- aqueous ligand exchange reaction [MoO₃(O₂)]²⁻ + H₂O₂ → [MoO₂(O₂)₂]²⁻ + H₂O, ligand, in any protonation state: peroxide: ωB97M-V/SMD//B3LYP-D4 with 12 explicit outer waters (remark: not checked against measurements, and ωB97M-V/SMD's mean absolute error on binding constants is 1.8 log units) log10 of the equilibrium constant at 25 °C 5.4, standard Gibbs energy of reaction at 25 °C -30.8 kJ/mol
- single Cu adatom on Cu(111) under 3% biaxial compressive strain: DFT (PBEsol) (remark: not checked against measurements) hopping diffusion barrier in the easiest direction 0.042 eV
- dried a-SiO₂ substrate with strained Si exposed at the surface and free OH at 1.4 groups/nm², reaction SiH4 → SiH3* + H*, 1.45 nm² surface unit cell, gas-phase pressure of 10 Pa: transition-state theory on ωB97M-V//r2SCAN+rVV10 (remark: r2SCAN+rVV10 missed its lab check on sticking probabilities; one patch of a glass that a learned potential made; the slab has a lower form; with estimated vibrations) log10 of the rate constant of the reaction from the adsorbed state in s⁻¹ (250 °C) 6.5
- hexagonal GaAs in P6₃mc, I3 stacking fault, also called T2, on the (0001) plane: LDA on r2SCAN geometries step in an electron's potential energy across the fault (going towards the cation face) 0.007 eV